[DFT-HSE06] SnZnSeTe (#8), neutral V_Te, 36-atom cell, from the pure elements (remark: doubtful: it includes the strain energy of another functional's geometry): formation enthalpy = 1.2 eV
[DFT-HSE06] CaAg2GeF8 (#65), (010) surface plane, 7.6 Å film: E_vac − E_CBM = 3.6 eV
[DFT-r2SCAN] La4Ti3O12 (#148), Ta_Ti (site 2 of 2), 1 in 6: substitution energy E_sub = 1.4 eV
[DFT-HSE06] Ir4Ga3Al (#123), neutral Ir_Ga (site 1 of 2), 32-atom cell: N(E) within ~0.4 eV of EF = 0.209 states/eV per atom